DFT results

Crystal & Case & Method & Remark & ΔE$_{seg}$ for the most stable segregation site, bulk Cu substitutional reference (negative = attractive) [eV] \\
\hline
Co at the Cu Σ3 (112)[1$\bar{1}$0] symmetric tilt GB (fcc) & one solute atom per 0.63 nm² & r2SCAN & this method missed its lab check & 0.01 \\